Calculations on Mg3BaGeN4 (Cm, no. 8) with DFT (r2SCAN) yield an electron density of states mass of 0.62 m_e, an effective density of conduction states at 300 K of 1.2e+19 per cm³, a distance to the next conduction band of 0.91 eV, a hole mass of 2.1 m_e, a hole density of states mass of 4.2 m_e and an effective density of valence states at 300 K of 2.1e+20 per cm³.
With DFT (r2SCAN), we obtain for WYN3 (C2/c, no. 15) an electron density of states mass of 4.5 m_e, an effective density of conduction states at 300 K of 2.4e+20 per cm³, a distance to the next conduction band of 0.00 eV, a hole mass of 1.1 m_e, a hole density of states mass of 1.7 m_e and an effective density of valence states at 300 K of 5.8e+19 per cm³.
With DFT (r2SCAN), we obtain for ScKP2O7 (P21/c, no. 14) an electron density of states mass of 19 m_e, an effective density of conduction states at 300 K of 2.1e+21 per cm³, a distance to the next conduction band of 0.00 eV, a hole mass of 6.3 m_e, a hole density of states mass of 5.8 m_e and an effective density of valence states at 300 K of 3.5e+20 per cm³.
With r2SCAN+rVV10, we obtain for LiRbGeBr4 (P21/m, no. 11) an electron density of states mass of 2.0 m_e, an effective density of conduction states at 300 K of 6.9e+19 per cm³, a distance to the next conduction band of 0.01 eV, a hole mass of 2.6 m_e, a hole density of states mass of 2.6 m_e and an effective density of valence states at 300 K of 1.1e+20 per cm³.
Calculations on BiLi3I6 (C2, no. 5) with r2SCAN+rVV10 yield an electron density of states mass of 2.7 m_e, an effective density of conduction states at 300 K of 1.1e+20 per cm³, a distance to the next conduction band of 0.21 eV, a hole mass of 1.1 m_e, a hole density of states mass of 2.4 m_e and an effective density of valence states at 300 K of 9.1e+19 per cm³.
Calculations on MoBaRbF6 (P-31c, no. 163) with r2SCAN+U yield an electron density of states mass of 0.36 m_e, an effective density of conduction states at 300 K of 5.4e+18 per cm³, a distance to the next conduction band of its spin of 0.56 eV, a distance to the conduction bottom of the other spin of 0.09 eV, a hole mass of 40 m_e and a hole density of states mass of 15 m_e.
Calculations on SnAlAgS4 (Imma, no. 74) with DFT (r2SCAN) yield an electron density of states mass of 0.24 m_e, an effective density of conduction states at 300 K of 2.9e+18 per cm³, a distance to the next conduction band of 0.30 eV, a hole mass of 0.81 m_e, a hole density of states mass of 4.9 m_e and an effective density of valence states at 300 K of 2.8e+20 per cm³.
With DFT (r2SCAN), we obtain for YLiAsH (P4/nmm, no. 129) an electron density of states mass of 0.63 m_e, an effective density of conduction states at 300 K of 1.3e+19 per cm³, a distance to the next conduction band of 1.31 eV, a hole mass of 1.1 m_e, a hole density of states mass of 2.9 m_e and an effective density of valence states at 300 K of 1.2e+20 per cm³.